First-principles data

At the PET-OMAD-S (machine-learned potential) level, tantalum vanadium selenide (TaVSe5) (I4mm) (at 3 GPa) shows a volume of 33 Å³ per atom.
At the GGA-PBEsol level, ClSbSr2 (P4/mmm) shows a theoretical bandgap energy of 0.0 eV.